Relaxed structures from a DFT study of Cu on Si's site at the Si core of the Frank partial of vacancy type in SiC (P63mc)

They can include metastable forms and reference structures, such as a clean host or a free molecule. Learned potentials proposed many of the starting structures, and made any amorphous part.

The defect in the perfect supercell (C384CuSi383, charge -2, net moment 1 μB), relaxed in r2SCAN:
768
Lattice="15.992 -20.1532 0 15.992 20.1532 0 0 0 12.3107" pbc="T T T"
Si 17.766 -17.637 0.006
C 17.769 -15.732 0
C 10.661 -13.227 0
C 15.992 -13.223 -0.001
C 21.324 -13.224 -0.001
Si 14.216 -12.596 0
Si 19.546 -12.597 0
C 8.885 -10.702 0
C 14.215 -10.699 0
C 19.546 -10.699 0
Si 10.66 -10.077 0.001
Si 15.992 -10.078 0
Si 21.323 -10.078 0
C 10.662 -8.189 0.001
C 15.992 -8.188 0
C 21.323 -8.188 0
Si 7.105 -7.556 0.001
Si 12.437 -7.558 0.001
Si 17.769 -7.558 0
Si 23.101 -7.557 0
C 7.113 -5.665 0.001
C 12.44 -5.663 0.001
C 17.769 -5.663 0
C 23.098 -5.663 -0.001
Si 5.327 -5.035 0.009
Si 10.661 -5.039 0.001
Si 15.992 -5.04 0
Si 21.324 -5.039 0
C 10.665 -3.151 0.001
C 15.993 -3.151 0.001
C 21.321 -3.151 0
Si 3.545 -2.527 0.039
Si 8.884 -2.521 0.002
Si 14.215 -2.52 0.001
Si 19.546 -2.52 0
C 3.557 -0.623 0.006
C 8.887 -0.625 0.002
C 14.216 -0.625 0.001
C 19.545 -0.625 0
Si 0.012 0.001 0.027
Si 5.32 -0.006 0.005
Si 10.659 -0.003 0.001
Si 15.992 -0.002 0.001
Si 21.324 -0.002 0
Si 26.658 -0.004 -0.001
C 5.335 1.89 0.001
C 10.663 1.887 0.001
C 15.993 1.886 0
C 21.323 1.887 0
C 26.653 1.888 -0.001
Si 7.105 2.516 0.001
Si 12.437 2.518 0.001
Si 17.769 2.518 0
Si 23.102 2.517 -0.001
Si 28.436 2.515 -0.001
C 7.11 4.415 0
C 12.439 4.412 0
C 17.769 4.412 0
C 23.1 4.412 0
C 28.43 4.415 -0.001
Si 5.331 5.038 0.001
Si 10.661 5.036 0.001
Si 15.992 5.037 0
Si 21.324 5.037 0
Si 26.656 5.035 -0.001
C 10.661 6.924 0
C 15.992 6.923 0
C 21.323 6.924 0
Si 8.884 7.557 0
Si 14.216 7.558 0
Si 19.546 7.558 0
Si 24.877 7.557 0
C 14.215 9.448 0
C 19.546 9.449 0
C 8.884 9.451 0
Si 10.662 10.076 0
Si 15.993 10.08 0.001
Si 21.323 10.076 0
C 10.66 11.963 -0.001
C 15.992 11.959 -0.001
Si 12.441 12.598 -0.001
Si 17.768 12.61 0.005
C 17.767 14.491 0.007
Si 15.984 15.139 0.004
Si 15.11 -17.636 1.537
C 15.102 -15.732 1.538
Si 13.329 -15.117 1.538
Si 18.658 -15.118 1.539
C 13.326 -13.225 1.539
C 18.658 -13.224 1.539
Si 11.55 -12.596 1.539
Si 16.881 -12.597 1.539
C 11.55 -10.701 1.539
C 16.881 -10.699 1.539
C 22.211 -10.7 1.539
Si 7.995 -10.077 1.54
Si 13.326 -10.078 1.539
Si 18.658 -10.078 1.539
C 7.997 -8.191 1.54
C 13.327 -8.188 1.539
C 18.657 -8.188 1.539
C 23.988 -8.189 1.538
Si 9.771 -7.557 1.54
Si 15.103 -7.558 1.539
Si 20.435 -7.558 1.539
Si 25.767 -7.557 1.538
C 9.777 -5.664 1.54
C 15.105 -5.663 1.539
C 20.434 -5.663 1.538
C 25.763 -5.664 1.538
Si 7.995 -5.039 1.541
Si 13.327 -5.04 1.54
Si 18.658 -5.04 1.539
Si 23.991 -5.039 1.538
C 8.005 -3.151 1.541
C 13.329 -3.151 1.54
C 18.657 -3.151 1.539
C 23.984 -3.151 1.538
C 29.307 -3.152 1.534
Si 6.216 -2.525 1.544
Si 11.55 -2.521 1.54
Si 16.881 -2.52 1.539
Si 22.212 -2.52 1.538
Si 27.548 -2.522 1.536
C 6.222 -0.625 1.541
C 11.551 -0.625 1.54
C 16.881 -0.625 1.539
C 22.21 -0.625 1.538
C 27.54 -0.624 1.537
C 0.894 -0.483 1.531
Si 2.638 0 1.542
Si 7.991 -0.004 1.541
Si 13.325 -0.002 1.54
Si 18.658 -0.001 1.539
Si 23.991 -0.003 1.538
Si 29.331 -0.01 1.535
C 2.685 1.913 1.54
C 7.998 1.888 1.54
C 13.328 1.887 1.54
C 18.658 1.887 1.539
C 23.988 1.887 1.538
C 29.319 1.889 1.538
Si 4.443 2.526 1.54
Si 9.771 2.517 1.54
Si 15.103 2.518 1.539
Si 20.435 2.518 1.539
Si 25.769 2.516 1.538
C 4.45 4.425 1.539
C 9.774 4.413 1.539
C 15.104 4.412 1.539
C 20.434 4.412 1.539
C 25.765 4.413 1.538
Si 7.995 5.036 1.539
Si 13.327 5.037 1.539
Si 18.658 5.037 1.539
Si 23.99 5.036 1.539
C 7.997 6.926 1.539
C 13.327 6.923 1.539
C 18.658 6.923 1.539
C 23.988 6.925 1.539
Si 6.219 7.557 1.539
Si 11.55 7.557 1.539
Si 16.881 7.558 1.539
Si 22.212 7.557 1.539
C 11.549 9.449 1.539
C 16.881 9.447 1.539
C 22.212 9.449 1.54
Si 7.997 10.076 1.539
Si 13.328 10.077 1.539
Si 18.657 10.08 1.539
C 13.325 11.959 1.538
C 18.66 11.96 1.54
Si 15.105 12.601 1.538
Si 20.439 12.596 1.54
C 15.097 14.479 1.539
C 20.449 14.466 1.542
Si 13.334 15.119 1.537
Si 18.662 15.148 1.546
Cu 16.891 17.634 1.53
C 2.802 -3.195 1.562
Si 0.018 -0.002 3.043
C 15.984 -18.243 3.089
Si 17.767 -17.637 3.072
C 17.77 -15.732 3.079
Si 15.992 -15.118 3.078
C 10.661 -13.227 3.078
C 15.992 -13.224 3.078
C 21.324 -13.224 3.079
Si 14.216 -12.596 3.078
Si 19.546 -12.597 3.078
C 8.885 -10.702 3.079
C 14.215 -10.7 3.078
C 19.546 -10.7 3.078
Si 10.661 -10.077 3.078
Si 15.992 -10.078 3.078
Si 21.323 -10.078 3.078
C 10.662 -8.189 3.079
C 15.992 -8.188 3.078
C 21.323 -8.188 3.078
Si 7.106 -7.556 3.079
Si 12.438 -7.558 3.078
Si 17.769 -7.558 3.078
Si 23.101 -7.558 3.077
C 7.114 -5.666 3.082
C 12.44 -5.663 3.079
C 17.769 -5.663 3.078
C 23.098 -5.663 3.077
Si 5.33 -5.034 3.075
Si 10.661 -5.039 3.079
Si 15.992 -5.04 3.078
Si 21.324 -5.039 3.077
Si 26.658 -5.038 3.076
C 10.666 -3.151 3.08
C 15.993 -3.151 3.078
C 21.321 -3.151 3.077
C 26.647 -3.151 3.076
C 5.362 -3.149 3.099
Si 3.558 -2.528 3.059
Si 8.885 -2.521 3.081
Si 14.215 -2.52 3.079
Si 19.546 -2.52 3.077
Si 24.879 -2.521 3.076
C 3.56 -0.623 3.078
C 8.887 -0.625 3.08
C 14.216 -0.625 3.079
C 19.545 -0.625 3.078
C 24.875 -0.625 3.077
C 30.21 -0.626 3.074
Si 5.322 -0.005 3.078
Si 10.659 -0.003 3.079
Si 15.992 -0.002 3.078
Si 21.324 -0.002 3.077
Si 26.659 -0.004 3.075
C 5.335 1.891 3.079
C 10.663 1.887 3.079
C 15.992 1.886 3.078
C 21.323 1.887 3.077
C 26.653 1.888 3.077
Si 7.105 2.517 3.079
Si 12.437 2.518 3.078
Si 17.769 2.518 3.078
Si 23.102 2.517 3.077
Si 28.436 2.515 3.075
C 7.11 4.415 3.079
C 12.439 4.412 3.078
C 17.769 4.412 3.078
C 23.1 4.412 3.077
C 28.43 4.415 3.078
Si 5.332 5.038 3.078
Si 10.661 5.036 3.078
Si 15.992 5.037 3.078
Si 21.324 5.037 3.078
Si 26.656 5.035 3.077
C 10.661 6.924 3.078
C 15.992 6.923 3.078
C 21.323 6.924 3.078
Si 8.884 7.557 3.078
Si 14.216 7.557 3.078
Si 19.546 7.558 3.078
Si 24.877 7.557 3.078
C 14.215 9.448 3.078
C 19.546 9.448 3.079
C 8.884 9.451 3.078
Si 10.662 10.076 3.077
Si 15.993 10.079 3.077
Si 21.323 10.076 3.08
C 10.66 11.963 3.077
C 15.992 11.958 3.078
C 21.326 11.957 3.082
Si 12.441 12.597 3.077
Si 17.77 12.604 3.077
C 12.436 14.487 3.077
C 17.771 14.483 3.08
Si 15.992 15.123 3.074
Si 14.234 17.625 3.065
C 15.931 16.943 3.156
Si 15.105 -17.631 4.615
C 15.1 -15.73 4.621
Si 13.327 -15.116 4.617
Si 18.656 -15.118 4.616
C 13.325 -13.224 4.617
C 18.658 -13.225 4.617
Si 11.55 -12.596 4.617
Si 16.881 -12.597 4.616
C 11.55 -10.7 4.617
C 16.881 -10.699 4.617
C 22.211 -10.7 4.617
Si 7.995 -10.077 4.618
Si 13.326 -10.078 4.617
Si 18.658 -10.078 4.617
C 7.998 -8.19 4.619
C 13.327 -8.188 4.617
C 18.657 -8.188 4.617
C 23.987 -8.189 4.616
Si 9.772 -7.557 4.618
Si 15.103 -7.558 4.617
Si 20.435 -7.558 4.616
Si 25.767 -7.557 4.616
C 9.777 -5.664 4.619
C 15.105 -5.663 4.617
C 20.433 -5.663 4.616
C 25.762 -5.664 4.615
Si 7.996 -5.038 4.619
Si 13.327 -5.039 4.617
Si 18.658 -5.04 4.616
Si 23.99 -5.039 4.615
C 2.673 -3.151 4.617
C 8.01 -3.15 4.626
C 13.329 -3.151 4.618
C 18.657 -3.151 4.616
C 23.984 -3.151 4.615
C 29.302 -3.151 4.618
Si 6.227 -2.522 4.622
Si 11.55 -2.52 4.619
Si 16.881 -2.52 4.617
Si 22.212 -2.52 4.616
Si 27.542 -2.522 4.616
C 0.888 -0.626 4.608
C 6.224 -0.623 4.62
C 11.552 -0.625 4.618
C 16.881 -0.625 4.617
C 22.21 -0.625 4.616
C 27.541 -0.625 4.615
Si 2.662 -0.012 4.606
Si 7.993 -0.003 4.619
Si 13.326 -0.002 4.617
Si 18.658 -0.001 4.616
Si 23.99 -0.003 4.615
Si 29.329 -0.008 4.606
C 2.665 1.889 4.616
C 7.999 1.888 4.618
C 13.328 1.887 4.617
C 18.657 1.887 4.616
C 23.988 1.887 4.616
C 29.318 1.889 4.616
Si 4.439 2.514 4.615
Si 9.771 2.517 4.618
Si 15.103 2.518 4.617
Si 20.435 2.518 4.616
Si 25.768 2.516 4.615
C 4.443 4.415 4.617
C 9.774 4.413 4.617
C 15.104 4.411 4.617
C 20.434 4.412 4.616
C 25.765 4.413 4.616
Si 7.995 5.036 4.617
Si 13.327 5.037 4.617
Si 18.658 5.037 4.617
Si 23.99 5.036 4.616
C 7.997 6.926 4.617
C 13.327 6.923 4.617
C 18.658 6.923 4.617
C 23.988 6.925 4.617
Si 6.219 7.557 4.617
Si 11.55 7.556 4.617
Si 16.881 7.558 4.617
Si 22.212 7.557 4.617
C 11.549 9.448 4.616
C 16.881 9.448 4.617
C 22.212 9.448 4.619
Si 7.997 10.076 4.617
Si 13.327 10.075 4.616
Si 18.657 10.079 4.617
C 13.323 11.956 4.616
C 18.658 11.96 4.618
Si 15.103 12.593 4.619
Si 20.433 12.599 4.616
C 15.097 14.467 4.624
C 20.436 14.489 4.618
Si 13.333 15.116 4.615
Si 18.652 15.121 4.61
Si 16.877 17.625 4.584
Si 0.006 -0.01 6.144
Si 15.989 15.117 6.149
Si 14.218 17.628 6.147
C 15.991 -18.264 6.154
Si 17.768 -17.64 6.153
C 17.768 -15.738 6.155
Si 15.991 -15.116 6.156
C 10.661 -13.227 6.155
C 15.993 -13.223 6.156
C 21.323 -13.227 6.156
Si 14.216 -12.597 6.155
Si 19.546 -12.597 6.155
C 8.885 -10.702 6.156
C 14.216 -10.7 6.156
C 19.546 -10.7 6.156
Si 10.661 -10.077 6.156
Si 15.992 -10.078 6.155
Si 21.323 -10.078 6.155
C 10.662 -8.189 6.157
C 15.992 -8.188 6.156
C 21.322 -8.188 6.155
Si 7.106 -7.556 6.156
Si 12.438 -7.558 6.156
Si 17.769 -7.558 6.155
Si 23.1 -7.558 6.155
C 7.109 -5.663 6.158
C 12.441 -5.663 6.157
C 17.769 -5.663 6.155
C 23.097 -5.664 6.154
Si 5.326 -5.036 6.155
Si 10.662 -5.039 6.157
Si 15.993 -5.04 6.156
Si 21.323 -5.039 6.154
Si 26.655 -5.039 6.154
C 10.668 -3.151 6.159
C 15.993 -3.151 6.156
C 21.319 -3.151 6.154
C 26.644 -3.151 6.155
C 5.335 -3.15 6.16
Si 3.547 -2.522 6.152
Si 8.888 -2.52 6.16
Si 14.216 -2.52 6.156
Si 19.546 -2.52 6.155
Si 24.875 -2.521 6.155
C 3.554 -0.624 6.156
C 8.888 -0.624 6.158
C 14.216 -0.625 6.156
C 19.545 -0.625 6.155
C 24.874 -0.625 6.154
C 30.207 -0.626 6.152
Si 5.326 -0.005 6.156
Si 10.66 -0.002 6.157
Si 15.992 -0.001 6.156
Si 21.323 -0.002 6.155
Si 26.658 -0.004 6.153
C 5.331 1.888 6.156
C 10.663 1.887 6.157
C 15.993 1.886 6.156
C 21.322 1.887 6.155
C 26.652 1.888 6.155
Si 7.104 2.516 6.156
Si 12.438 2.518 6.156
Si 17.769 2.518 6.155
Si 23.101 2.518 6.154
Si 28.434 2.515 6.153
C 7.108 4.413 6.156
C 12.439 4.412 6.156
C 17.769 4.412 6.155
C 23.099 4.413 6.155
C 28.429 4.414 6.155
Si 5.329 5.035 6.155
Si 10.661 5.036 6.156
Si 15.992 5.037 6.155
Si 21.324 5.037 6.155
Si 26.655 5.035 6.155
C 10.662 6.924 6.156
C 15.992 6.923 6.156
C 21.323 6.924 6.156
Si 8.884 7.556 6.156
Si 14.216 7.557 6.156
Si 19.546 7.558 6.156
Si 24.877 7.557 6.156
C 14.215 9.448 6.155
C 19.546 9.45 6.156
C 8.884 9.451 6.155
Si 10.662 10.076 6.155
Si 15.994 10.076 6.156
Si 21.322 10.078 6.156
C 10.66 11.962 6.155
C 15.993 11.956 6.158
C 21.323 11.963 6.157
Si 12.44 12.597 6.154
Si 17.769 12.6 6.155
C 12.434 14.487 6.154
C 17.769 14.489 6.157
C 15.994 17.003 6.157
Si 15.107 -17.64 7.693
C 15.103 -15.738 7.693
Si 13.328 -15.118 7.693
Si 18.655 -15.119 7.695
C 13.327 -13.226 7.694
C 18.658 -13.226 7.694
Si 11.551 -12.597 7.694
Si 16.881 -12.596 7.694
C 11.55 -10.701 7.695
C 16.881 -10.699 7.694
C 22.211 -10.701 7.694
Si 7.995 -10.076 7.695
Si 13.327 -10.078 7.695
Si 18.658 -10.078 7.694
C 7.997 -8.189 7.696
C 13.328 -8.188 7.695
C 18.657 -8.188 7.694
C 23.987 -8.19 7.694
Si 9.771 -7.557 7.695
Si 15.104 -7.558 7.695
Si 20.435 -7.558 7.694
Si 25.766 -7.557 7.693
C 9.774 -5.663 7.696
C 15.105 -5.663 7.695
C 20.433 -5.663 7.694
C 25.76 -5.665 7.692
Si 7.993 -5.038 7.697
Si 13.328 -5.039 7.695
Si 18.658 -5.039 7.694
Si 23.988 -5.039 7.693
C 13.331 -3.151 7.695
C 18.657 -3.151 7.694
C 23.98 -3.151 7.692
C 29.315 -3.152 7.69
C 2.667 -3.149 7.699
C 7.999 -3.15 7.697
Si 6.214 -2.521 7.699
Si 11.553 -2.52 7.696
Si 16.881 -2.52 7.695
Si 22.209 -2.52 7.693
Si 27.543 -2.522 7.691
C 0.887 -0.624 7.693
C 6.22 -0.624 7.697
C 11.553 -0.625 7.696
C 16.881 -0.625 7.695
C 22.209 -0.625 7.693
C 27.54 -0.625 7.692
Si 2.663 -0.007 7.696
Si 7.993 -0.003 7.696
Si 13.326 -0.002 7.695
Si 18.658 -0.001 7.694
Si 23.989 -0.002 7.693
Si 29.325 -0.006 7.692
C 2.665 1.888 7.695
C 7.997 1.887 7.695
C 13.328 1.887 7.695
C 18.657 1.887 7.694
C 23.987 1.888 7.693
C 29.318 1.888 7.692
Si 4.439 2.514 7.695
Si 9.771 2.517 7.695
Si 15.104 2.518 7.695
Si 20.435 2.518 7.694
Si 25.767 2.517 7.693
C 4.442 4.414 7.695
C 9.773 4.412 7.695
C 15.104 4.412 7.695
C 20.434 4.412 7.694
C 25.764 4.414 7.693
Si 7.994 5.035 7.695
Si 13.327 5.037 7.695
Si 18.658 5.037 7.694
Si 23.989 5.037 7.694
C 7.996 6.925 7.695
C 13.327 6.923 7.694
C 18.658 6.923 7.695
C 23.988 6.925 7.694
Si 6.219 7.556 7.694
Si 11.55 7.557 7.694
Si 16.881 7.557 7.695
Si 22.211 7.558 7.695
C 11.55 9.45 7.694
C 16.882 9.446 7.695
C 22.212 9.451 7.695
Si 7.996 10.075 7.694
Si 13.328 10.077 7.694
Si 18.657 10.079 7.695
C 13.326 11.961 7.694
C 18.658 11.963 7.696
Si 15.106 12.598 7.694
Si 20.432 12.599 7.696
C 15.103 14.487 7.693
C 20.434 14.49 7.697
Si 13.328 15.114 7.693
Si 18.651 15.118 7.697
Si 16.876 17.63 7.694
C 15.99 -18.263 9.231
Si 17.767 -17.64 9.236
C 17.768 -15.738 9.233
Si 15.991 -15.116 9.232
C 10.661 -13.227 9.233
C 15.993 -13.223 9.232
C 21.323 -13.227 9.233
Si 14.216 -12.597 9.233
Si 19.546 -12.597 9.233
C 8.885 -10.702 9.233
C 14.215 -10.7 9.233
C 19.546 -10.7 9.233
Si 10.661 -10.077 9.233
Si 15.992 -10.078 9.233
Si 21.323 -10.078 9.233
C 10.662 -8.189 9.234
C 15.992 -8.188 9.233
C 21.322 -8.188 9.233
Si 7.105 -7.555 9.235
Si 12.438 -7.558 9.233
Si 17.769 -7.558 9.233
Si 23.1 -7.558 9.233
C 7.108 -5.663 9.235
C 12.44 -5.663 9.233
C 17.769 -5.663 9.233
C 23.097 -5.663 9.232
Si 5.325 -5.036 9.239
Si 10.661 -5.039 9.234
Si 15.993 -5.04 9.233
Si 21.323 -5.039 9.233
Si 26.654 -5.038 9.23
C 10.666 -3.151 9.233
C 15.993 -3.151 9.234
C 21.32 -3.151 9.232
C 26.639 -3.151 9.226
C 5.331 -3.149 9.237
Si 3.543 -2.522 9.249
Si 8.886 -2.52 9.235
Si 14.216 -2.52 9.234
Si 19.546 -2.52 9.233
Si 24.873 -2.52 9.229
C 3.552 -0.624 9.237
C 8.887 -0.625 9.235
C 14.216 -0.625 9.234
C 19.545 -0.625 9.233
C 24.873 -0.625 9.231
C 30.205 -0.625 9.231
Si 0.004 -0.008 9.241
Si 5.325 -0.006 9.238
Si 10.66 -0.002 9.234
Si 15.992 -0.001 9.234
Si 21.323 -0.002 9.233
Si 26.656 -0.003 9.232
C 5.33 1.888 9.235
C 10.663 1.887 9.234
C 15.993 1.886 9.233
C 21.322 1.887 9.233
C 26.651 1.888 9.231
Si 7.104 2.516 9.235
Si 12.437 2.518 9.234
Si 17.77 2.518 9.233
Si 23.101 2.518 9.232
Si 28.433 2.516 9.232
C 7.108 4.413 9.234
C 12.439 4.412 9.233
C 17.769 4.412 9.233
C 23.099 4.413 9.233
C 28.428 4.415 9.231
Si 5.329 5.034 9.234
Si 10.661 5.036 9.233
Si 15.992 5.037 9.233
Si 21.324 5.037 9.233
Si 26.655 5.036 9.232
C 10.662 6.924 9.233
C 15.992 6.923 9.233
C 21.323 6.924 9.233
Si 8.884 7.556 9.233
Si 14.216 7.557 9.233
Si 19.546 7.558 9.234
Si 24.877 7.557 9.233
C 14.215 9.448 9.233
C 8.884 9.451 9.233
C 19.546 9.45 9.234
Si 10.662 10.076 9.233
Si 15.994 10.076 9.233
Si 21.322 10.078 9.234
C 10.66 11.962 9.232
C 15.993 11.956 9.231
C 21.323 11.964 9.235
Si 12.44 12.597 9.233
Si 17.768 12.601 9.236
C 12.433 14.487 9.23
C 17.768 14.49 9.237
Si 15.987 15.117 9.239
C 15.99 17.003 9.226
Si 14.214 17.628 9.236
Si 15.104 -17.628 10.77
C 15.1 -15.728 10.766
Si 13.327 -15.115 10.77
Si 18.656 -15.118 10.773
C 13.325 -13.224 10.771
C 18.658 -13.225 10.771
Si 11.55 -12.596 10.772
Si 16.881 -12.597 10.772
C 11.55 -10.7 10.772
C 16.881 -10.699 10.772
C 22.211 -10.7 10.771
Si 7.995 -10.077 10.772
Si 13.326 -10.078 10.772
Si 18.658 -10.078 10.772
C 7.998 -8.19 10.772
C 13.327 -8.188 10.772
C 18.657 -8.188 10.772
C 23.987 -8.189 10.771
Si 9.772 -7.557 10.773
Si 15.103 -7.558 10.772
Si 20.435 -7.558 10.772
Si 25.767 -7.557 10.771
C 9.776 -5.663 10.772
C 15.105 -5.663 10.772
C 20.434 -5.663 10.772
C 25.762 -5.664 10.77
Si 7.995 -5.038 10.774
Si 13.327 -5.039 10.773
Si 18.658 -5.04 10.772
Si 23.99 -5.039 10.771
C 8.006 -3.15 10.77
C 13.329 -3.151 10.773
C 18.657 -3.151 10.772
C 23.984 -3.151 10.77
C 2.662 -3.148 10.786
C 29.287 -3.149 10.758
Si 6.221 -2.522 10.777
Si 11.55 -2.52 10.773
Si 16.881 -2.52 10.772
Si 22.211 -2.52 10.771
Si 27.535 -2.522 10.764
C 0.884 -0.623 10.776
C 6.222 -0.624 10.774
C 11.552 -0.625 10.773
C 16.881 -0.625 10.772
C 22.209 -0.625 10.771
C 27.537 -0.624 10.768
Si 2.658 -0.012 10.786
Si 7.992 -0.003 10.774
Si 13.326 -0.002 10.773
Si 18.658 -0.001 10.772
Si 23.99 -0.002 10.771
Si 29.326 -0.006 10.776
C 2.664 1.889 10.774
C 7.998 1.888 10.773
C 13.328 1.887 10.772
C 18.658 1.887 10.772
C 23.988 1.887 10.771
C 29.316 1.891 10.768
Si 4.438 2.514 10.776
Si 9.771 2.517 10.773
Si 15.103 2.518 10.772
Si 20.435 2.518 10.772
Si 25.768 2.517 10.771
C 4.443 4.415 10.773
C 9.774 4.413 10.772
C 15.104 4.411 10.772
C 20.434 4.412 10.772
C 25.765 4.413 10.771
Si 7.995 5.036 10.772
Si 13.327 5.037 10.772
Si 18.658 5.037 10.772
Si 23.99 5.036 10.772
C 7.997 6.926 10.772
C 13.327 6.923 10.772
C 18.658 6.923 10.772
C 23.988 6.925 10.772
Si 6.219 7.557 10.771
Si 11.55 7.556 10.772
Si 16.881 7.558 10.772
Si 22.212 7.557 10.772
C 11.549 9.448 10.772
C 16.881 9.448 10.772
C 22.212 9.449 10.771
Si 7.997 10.076 10.771
Si 13.327 10.075 10.772
Si 18.657 10.08 10.774
C 13.323 11.956 10.771
C 18.657 11.963 10.774
Si 15.102 12.595 10.769
Si 20.431 12.6 10.776
C 15.095 14.468 10.764
C 20.434 14.49 10.776
Si 13.33 15.119 10.769
Si 18.648 15.124 10.787
Si 16.859 17.628 10.806
C 15.902 16.955 12.224
C 15.982 -18.24 12.294
Si 15.992 -15.118 12.309
Si 26.658 -5.037 12.309
C 26.646 -3.15 12.308
C 5.352 -3.15 12.304
Si 24.878 -2.52 12.309
C 24.874 -0.625 12.309
C 30.204 -0.623 12.306
C 21.326 11.957 12.309
C 12.436 14.488 12.309
Si 14.224 17.627 12.303
